Computed values

BaYCuTe3 (P21/m) by r2SCAN+rVV10 → energy above hull (E_hull) 27 meV atom⁻¹, E_coh per atom 4.49 eV per atom, ρ_calc 5.76 g/cm³, formation enthalpy with spin-orbit coupling -1.446 eV per atom
SrSeO3 (P21/m) by DFT-r2SCAN → energy above hull (E_hull) 0.0 meV atom⁻¹, E_coh per atom 4.62 eV per atom, ρ_calc 4.65 g/cm³